Task: estimate the LDA result for Pb2Ge2STe3 in R3m (+1.2% biaxial strain in the (0001) plane).
Answer: calculated band gap 0.46 eV

Task: estimate the PBEsol result for intermetallic MgTiAg4 in Cmmm.
Answer: bulk modulus 111 GPa

Q: What does MGGAC give for the gallium telluride Ga2Te5 in C2/m?
A: The electron effective mass is 0.41 electron masses.

Q: What does LDA give for Sb4Se4BrCl3 in P3m1 (under uniaxial strain of -3.6% in the [1-100] direction, other dimensions fixed)?
A: The calculated band gap is 0.79 eV.